Within r²SCAN, the (01-12) surface of kagome Fe3Sn2 (terminated by Sn over 2 Fe) is found to have a displacement of surface tin atoms away from the middle of the slab of 0.00 angstrom.
Within r²SCAN, the (110) surface of tetragonal Rh2MoO6 [P42/mnm, No. 136] (terminated by 3 O over Rh4Mo2O6) is found to have a displacement of surface oxygen atoms away from the middle of the slab of -0.01 angstrom.
Within r²SCAN, the (011) surface of monoclinic Na2CrO4·4H2O [P21/c, No. 14] (terminated by H over H and Na2O3) is found to have a displacement of surface hydrogen atoms away from the middle of the slab of 0.17 angstrom.
The (1-10) surface of triclinic C5H16Cl2MgO9P2 [P-1, No. 2] (terminated by H (out of H2O3) over 2 H (out of H3Cl), H (out of HO), C (out of CHP2O), H (out of H2O), C (out of CH), 2 H (out of H2O2), C (out of CH), H (out of 3 H), CO, 2 H (out of 3 H), H (out of CH), 2 O (out of H2O2), H (out of CH), HO (out of H2O), HP2O (out of CHP2O), HOCl (out of H4OCl), HO3 (out of H2O3) and CCl) was studied in r²SCAN+rVV10, where its displacement of surface hydrogen atoms away from the middle of the slab equals 0.04 angstrom.
Within r²SCAN, the (10-1) surface of monoclinic La2Cu2P3 [C2/m, No. 12] (terminated by CuP over La) is found to have a displacement of surface copper atoms away from the middle of the slab of -0.33 angstrom and a displacement of surface phosphorus atoms away from the middle of the slab of -0.23 angstrom.
The (100) surface of cubic Co7NiSi16 [Fm-3m, No. 225] (terminated by a half-occupied layer of Co over 8 Si) was studied in r²SCAN, where its displacement of surface cobalt atoms away from the middle of the slab equals -0.18 angstrom.
The (021) surface of KEr(SO4)2 [P21/c] (ending in K (out of KS) over O, O, K, O, S (out of KS) and S) was studied in r²SCAN, where its displacement of surface potassium atoms away from the middle of the slab equals -0.16 angstrom.
The (221) surface of cubic SrRuO3 (terminated by a half-occupied layer of RuO2 over SrO) was studied in r²SCAN, where its displacement of surface ruthenium atoms away from the middle of the slab equals -0.48 angstrom and its displacement of surface oxygen atoms away from the middle of the slab equals -0.37 angstrom.
The (1-10) surface of Cu2V2O7 [P-1] (ending in Cu2O over 3 O) was studied in r²SCAN, where its displacement of surface oxygen atoms away from the middle of the slab equals -0.06 angstrom.
Within r²SCAN, the (10-2) surface of triclinic ordered Hf0.25Zr0.75O2 [P-1, No. 2] (terminated by 4 O over 2 O) is found to have a displacement of surface oxygen atoms away from the middle of the slab of -0.09 angstrom.
Within r²SCAN, the (101) surface of tetragonal BeP2 [P41212, No. 92] (terminated by BeP over P) is found to have a displacement of surface beryllium atoms away from the middle of the slab of -0.61 angstrom and a displacement of surface phosphorus atoms away from the middle of the slab of 0.06 angstrom.
Within r²SCAN, the (101) surface of tetragonal Sc2MoO6 [P42/mnm, No. 136] (terminated by ScO over O) is found to have a displacement of surface scandium atoms away from the middle of the slab of -0.79 angstrom and a displacement of surface oxygen atoms away from the middle of the slab of -0.10 angstrom.
Within r²SCAN, the (-111) surface of triclinic Ag2BiS3 [P-1, No. 2] (terminated by AgBi over 2 S) is found to have a displacement of surface silver atoms away from the middle of the slab of -0.31 angstrom and a displacement of surface bismuth atoms away from the middle of the slab of 0.08 angstrom.
Within r²SCAN, the (10-1) surface of triclinic Co3Al2Si3 [P-1, No. 2] (terminated by CoAl over Si) is found to have a displacement of surface aluminum atoms away from the middle of the slab of -0.11 angstrom and a displacement of surface cobalt atoms away from the middle of the slab of -0.59 angstrom.
The (20-1) surface of monoclinic Cd3Tl2Sb3 [C2/m, No. 12] (terminated by Tl over Cd) was studied in r²SCAN+rVV10, where its displacement of surface thallium atoms away from the middle of the slab equals -0.43 angstrom.
The (100) surface of perovskite FeTiO3 (terminated by 2 O over O) was studied in r²SCAN+U, where its displacement of surface oxygen atoms away from the middle of the slab equals 0.05 angstrom.
The (102) surface of tetragonal AgCuAl2S4 [I-42m, No. 121] (terminated by S over AgCuAl2S2) was studied in r²SCAN, where its displacement of surface sulfur atoms away from the middle of the slab equals 0.39 angstrom.
The (01-15) surface of BaNi2(AsO4)2 [R-3] (ending in O over O) was studied in r²SCAN+U, where its displacement of surface oxygen atoms away from the middle of the slab equals 0.04 angstrom.
The (001) surface of orthorhombic FeTe [Cmme, No. 67] (terminated by Te over 2 Fe) was studied in r²SCAN+rVV10, where its displacement of surface tellurium atoms away from the middle of the slab equals 0.00 angstrom.
The (11-20) surface of rhombohedral Sc3AlO6 [R-3, No. 148] (terminated by a half-occupied layer of Sc over O) was studied in r²SCAN, where its displacement of surface scandium atoms away from the middle of the slab equals -0.23 angstrom.
Within r²SCAN+rVV10, the (101) surface of tetragonal Sr2Bi [I4/mmm, No. 139] (terminated by a half-occupied layer of Sr over Sr and Bi) is found to have a displacement of surface strontium atoms away from the middle of the slab of 0.39 angstrom.
Within r²SCAN, the (02-21) surface of ZnP2N4 [R-3] (ending in P over N, P and ZnN3) is found to have a displacement of surface phosphorus atoms away from the middle of the slab of -0.53 angstrom.
The (110) surface of monoclinic Pt3Ge [C2/m, No. 12] (terminated by Pt2Ge over Pt) was studied in r²SCAN, where its displacement of surface platinum atoms away from the middle of the slab equals -0.14 angstrom and its displacement of surface germanium atoms away from the middle of the slab equals -0.01 angstrom.
The (001) surface of Pr2Tl [Pmmn] (ending in Tl over Pr) was studied in r²SCAN, where its displacement of surface thallium atoms away from the middle of the slab equals -0.21 angstrom.
Within r²SCAN, the (100) surface of Co7Al12 [P-1] (ending in Co over 2 Al) is found to have a displacement of surface cobalt atoms away from the middle of the slab of -0.08 angstrom.
Within r²SCAN, the (103) surface of tetragonal Ba2Mn3Sb2O2 [I4/mmm, No. 139] (terminated by a half-occupied layer of MnO over BaMn) is found to have a displacement of surface manganese atoms away from the middle of the slab of -0.41 angstrom and a displacement of surface oxygen atoms away from the middle of the slab of -0.29 angstrom.
The (001) surface of BaTa2O6 [Pmma] (ending in half a plane of O over O) was studied in r²SCAN, where its displacement of surface oxygen atoms away from the middle of the slab equals 0.08 angstrom.
Within r²SCAN+rVV10, the (001) surface of orthorhombic CsTmSiS4 [P212121, No. 19] (terminated by Cs over S) is found to have a displacement of surface cesium atoms away from the middle of the slab of -0.18 angstrom.
Within r²SCAN, the (10-10) surface of Ta4AlC3 MAX phase (terminated by Al (out of Ta4Al) over 4 Ta (out of Ta4Al) and 6 C) is found to have a displacement of surface aluminum atoms away from the middle of the slab of -0.11 angstrom.
The (101) surface of tetragonal BaZnPF [P4/nmm, No. 129] (terminated by Ba over ZnF) was studied in r²SCAN, where its displacement of surface barium atoms away from the middle of the slab equals -0.08 angstrom.
Within r²SCAN+U, the (001) surface of Sr2MoO4 [Pbca] (ending in half a plane of O over O, Sr2Mo, O, 2 O and O) is found to have a displacement of surface oxygen atoms away from the middle of the slab of -0.27 angstrom.
Within r²SCAN, the (001) surface of alpha-PbO2-type GeO2 (terminated by O over Ge) is found to have a displacement of surface oxygen atoms away from the middle of the slab of 0.17 angstrom.